According to DFT (PBEsol), tetragonal intermetallic MnFe2Ni (110) (P4mm) (6.9 Å film) (remark: doubtful) has a surface energy of 3.01 J m⁻².
According to r²SCAN+D3(BJ), orthorhombic Br4ICl3 (Imm2) has a modulus of rigidity (Hill average) of 5.77 GPa, an aggregate Young's modulus Y (VRH) of 14.79 GPa, an energy relative to the composition-weighted average of BrCl and BrI in their Cmcm forms of -17.46 meV/atom and a ν_H of 0.281.
According to DFT (PBEsol), tetragonal intermetallic Pd2Ni (001) (I4/mmm) (5.4 Å film) has a work function of 5.10 eV.
At the r²SCAN+SOC level, orthorhombic intermetallic La3Co (100) (Pnma) (10.4 Å film) shows a work function of 2.96 eV.
According to PET-OMat-S (machine-learned potential), rhombohedral PtNi2Ge4 (platinum nickel germanide) (R-3m) has a bulk modulus B_0 of 124 GPa.
According to r2SCAN meta-GGA, tetragonal intermetallic Mn2Fe5Ni7 (P4/mmm) (remark: doubtful: it includes the strain energy of another functional's geometry) has a formation enthalpy of -0.06 eV atom⁻¹.
According to SOGGA11, a F_O center in tetragonal La4Cu2O (lanthanum copper oxide) (I4/mmm) (1 in 5) has a DOS near E_F (about ±0.4 eV) of 0.814 states/eV per atom.
According to DFT (PBEsol), a (100) slab of orthorhombic AgAlS2 (silver aluminum sulfide) (Pna21) (9.9 Å film) has an electron affinity χ of 4.26 eV.
At the r2SCAN meta-GGA level, a neutral Hf vacancy in a sheet of HfPtSe2Te2 (36-atom cell, from the pure elements) shows a defect formation energy of 5.51 eV.
According to r²SCAN+D3(BJ)-ATM, a Li_Pd center (13-fold site) in tetragonal Pd3Ge (palladium germanide) (I4/mcm) (1 in 24) (remark: doubtful: it includes the strain energy of another functional's geometry) has an energy of substitution of -0.38 eV.
At the HSE06 hybrid DFT level, LiNbO3-type MgTiO3 (11-20) (10.1 Å film) shows a calculated electronic band gap of 4.55 eV. When bulk MgTiO3 (R-3) is measured, the band gap is 3.7 eV (298 K).
At the HSEsol level, trirutile-type NiTa2O6 (001) (9.0 Å film) shows a calculated electronic band gap of 3.81 eV.
At the HSE06 hybrid DFT level, a S_O center in monoclinic BaH4O2Br2 (C2/c) (1 in 16) shows a calculated largest gap near E_F of 5.593 eV and a calculated energy of the lowest unoccupied state relative to the highest occupied state of 5.593 eV.
According to PET-OMAD-S (machine-learned potential), cubic ordered HfSi0.25Ge0.75 (Pm-3m) has a mean atomic volume of 19.1 Å³ per atom.
At the r2SCAN meta-GGA level, a Va_In^{0} center (site 2 of 8) in rhombohedral ordered InAs0.375Sb0.625 (R3m) (48-atom cell) shows an average outward relaxation of the first-neighbor shell around the defect of -0.451 Å and a maximum host-atom displacement of 0.466 Å.
According to OFR2, trigonal intermetallic Ca6Pt2Au (P-31m) (remark: doubtful: it includes the strain energy of another functional's geometry) has a formation enthalpy of -0.61 eV atom⁻¹.